Calculated properties

Q: What does PBEsol give for Ta2VTi2C5 in R-3m, rhombohedral?
A: The a-axis length is 3.063 Å and the lattice constant c is 37.29 Å.

Task: estimate the PBE+D3(BJ) result for ordered PtS0.5Se0.5Te in Pm, monoclinic.
Answer: a-axis length 4.843 Å, unit cell dimension b 3.879 Å, lattice constant c 6.716 Å and conventional unit-cell parameter β 90.18 degrees

Task: estimate the PBE+D3(BJ) result for HfSeTe in P3m1, trigonal.
Answer: a-axis length 3.793 Å and lattice constant c 6.376 Å

Q: What does PBEsol give for a substitutional Nb impurity in W (Nb doping level: 6.25%)?
A: The a-axis length is 3.162 Å, the average distance from the dopant site to its 8 nearest neighbors is 2.747 Å and the volumetric strain based on volume per atom is 0.679 %.